Computed values

PBEsol gives Fe3N2 (space group I4/mmm) (remark: not the ground state) a mean density of states in a window of roughly ±0.4 eV centred on EF of 1.119 states/eV per atom and a maximum local spin moment of 2.065 μB.

SG4 predicts that CaMnRhAsP (space group Imm2) has a mean density of states in a window of roughly ±0.4 eV centred on EF of 0.562 states/eV per atom and an E_mix (ref. CaMnRhP2 and CaMnRhAs2, both I-4m2) of -1.710 meV/atom.

PBEsol predicts that MoNiGe (space group Pnma) has a mean density of states in a window of roughly ±0.4 eV centred on EF of 0.752 states/eV per atom, an arithmetic mean of the Voigt and Reuss shear moduli of 67.47 GPa, an E_VRH of 184.1 GPa, a Poisson's ratio from the Hill-averaged bulk and shear moduli of 0.364, a longitudinal wave speed cL in a polycrystal of 5.762 km s⁻¹ and an isotropic aggregate VS of 2.663 km s⁻¹.

LDA predicts that TiSn3Se8 (space group P2/m) (uniaxial strain ε = +3.6% along [100]) has a mean density of states in a window of roughly ±0.4 eV centred on EF of 0.308 states/eV per atom.

mBEEF predicts that BaLa2Ca3 (space group P4/mmm) has a mean density of states in a window of roughly ±0.4 eV centred on EF of 1.395 states/eV per atom.

r2SCAN gives Ta9Sn2Pb (space group C2/m) (ε_biax = -2.4% in the (100) plane) a mean density of states in a window of roughly ±0.4 eV centred on EF of 0.719 states/eV per atom, an E_strained − E_unstrained of 13.45 meV/atom and a direction-averaged in-plane stress σip (positive for tension) of -4.282 GPa.

HSE06 predicts that NiGe2 (space group Fm-3m) (remark: doubtful) has a mean density of states in a window of roughly ±0.4 eV centred on EF of 0.249 states/eV per atom.

SOGGA11 gives FeSi (space group Pm-3m) (remark: doubtful: the average over energy may be far from the value at the Fermi level itself, and can even change the other way) a mean density of states in a window of roughly ±0.4 eV centred on EF of 0.486 states/eV per atom.

PBEsol gives MnFePt2Ni8 (space group C2/m) a mean density of states in a window of roughly ±0.4 eV centred on EF of 1.128 states/eV per atom, a spin polarization around the Fermi energy of -38.03 %, an arithmetic mean of the Voigt and Reuss shear moduli of 106.2 GPa, an E_VRH of 275.5 GPa, a highest Gamma-point phonon wavenumber of the calculated cell of 285.4 cm⁻¹ and a maximum local spin moment of 3.247 μB.

r2SCAN gives Fe2PdPtNi4B4 (space group Amm2) a mean density of states in a window of roughly ±0.4 eV centred on EF of 0.640 states/eV per atom, a spin polarization around the Fermi energy of -33.20 %, a highest Gamma-point phonon wavenumber of the calculated cell of 527.6 cm⁻¹, a maximum local spin moment of 2.759 μB and an E_mix (ref. FePdNi2B2 and FePtNi2B2, both Fmm2) of -0.527 meV/atom.

r2SCAN predicts that BaSrMg2Zn4Ge4 (space group C2/m) has a mean density of states in a window of roughly ±0.4 eV centred on EF of 0.149 states/eV per atom, a highest Gamma-point phonon wavenumber of the calculated cell of 234.4 cm⁻¹ and an E_mix (ref. SrMgZn2Ge2 and BaMgZn2Ge2, both P-3m1) of 4.495 meV/atom.

LDA gives CaRu2GeAs (space group I4mm) a mean density of states in a window of roughly ±0.4 eV centred on EF of 0.487 states/eV per atom.